{"formula": "amorphous InGaZnO4 of low density (5.24 g/cm³)", "case": "O atom (bonded to 2 In and 1 Ga; 3.41 Å from the defect) at an O vacancy (charge +2; the missing O was bonded to 1 In, 1 Ga and 1 Zn; nearest metals Ga at 2.1 Å, In at 2.4 Å, Zn at 2.4 Å, Zn at 2.8 Å and In at 3.2 Å)", "xc": "HSE06 on r2SCAN geometries", "remark": "such values missed their lab check; a learned potential made the glass", "¹⁷O NMR quadrupolar coupling parameter C_Q [MHz]": 5.36}